Calculated properties

DFT (LDA) predicts that SnC6Si in Amm2 (+2% uniaxial strain along [010], other dimensions held) has a calculated band-gap energy of 0.0 eV. DFT (LDA) gives dry ice (carbon dioxide) ([110] axis strained uniaxially by +1.5%) a conduction-band effective mass of 1.61 m_e. DFT-r2SCAN gives Y4CoIrPd in P2/m an a-axis lattice constant of 8.307 Å, a b-axis length of 4.794 Å, a c-axis lattice parameter of 8.307 Å, a ρ_calc of 7.595 g/cm3, an average nearest-neighbor distance of 2.904 Å and a lattice angle β of the conventional cell of 109.5 degrees. vdW-DF-C09 predicts that monoclinic Ti2PtSe6 in C2/m has an average volume per atom of 22 A^3/atom.